| crystal | case | functional | result |
|---|---|---|---|
| transition state of the gas-phase protolysis ScCp2Cl + HCOOH → Sc(HCOO)Cp2 + HCl | singlet PES | ωB97X-D3(BJ) | Sc···Cl separation in the bond undergoing cleavage 2.90 Å; bond order (Mayer) of the Sc–Cl bond undergoing cleavage 0.36; H···O separation in the bond undergoing cleavage 1.53 Å; bond order (Mayer) of the H–O bond undergoing cleavage 0.09; Sc···O separation in the nascent bond 2.19 Å; Mayer bond order of the developing scandium–oxygen bond 0.78 |
| pre-reaction complex of the gas-phase protolysis Sc(NH2)Cl2 + NH3 → Sc(NH2)2Cl + HCl | S = 0 | ωB97X-D3(BJ) | Sc-Cl internuclear distance for the bond broken in going from reactants to products 2.33 Å; MBO of the Sc–Cl bond that breaks in the reaction 0.96; H-N internuclear distance for the bond broken in going from reactants to products 1.02 Å; MBO of the H–N bond that breaks in the reaction 0.96; Sc-N bond distance (bond that forms during the reaction) 2.28 Å; MBO(Sc–N) for the bond formed during the reaction 0.39 |